First-principles data

## GaAlF6 (R-3), (11-26) surface
DFT-r2SCAN results
surface energy: 1.04 J/m²

## inverse perovskite Ba₃GeO (Pnma, #62)
DFT-PBEsol results
bulk modulus: 41 GPa

## W₂₆C₂₇ (Amm2, #38)
DFT-r2SCAN results
bulk modulus: 381 GPa

## Y₂N (R3̄m, #166)
r2SCAN+rVV10 results
calculated band gap: 0.00 eV

## Li₃AlTe₃ (Cmc2₁, #36)
r2SCAN+rVV10 results
calculated least direct gap: 2.78 eV

## LiCaCuSnS₄ (I4̄, #82)
r2SCAN+rVV10 results
density: 3.45 g/cm³
energy above competing phases: 82 meV/atom
cohesive energy: 4.07 eV/atom

## Sr₄ScAlO₆Cl₂ (Pmma, #51)
r2SCAN+rVV10 results
density: 4.47 g/cm³
energy above competing phases: -8 meV/atom
cohesive energy: 5.84 eV/atom

## Al₂VO₄ (P4̄m2, #115), neutral vanadium vacancy (Vac_V)
r2SCAN+U results
change of the net moment by a vacancy: 1.01 μB

## LiBaP (P6₃/mmc, #194), (101̄3) face
DFT-r2SCAN results
surface energy: 0.68 J/m²

## ScZr3O4 (Pm-3m)
DFT-r2SCAN results
net moment: 0.00 μB per atom

## K₂Ba₅F₁₂ (P1, #1)
r2SCAN+rVV10 results
bulk modulus: 44 GPa

## Lu5Ir4Ge10 (P4/mbm)
DFT-r2SCAN results
shear modulus: 56 GPa
Young's modulus: 147 GPa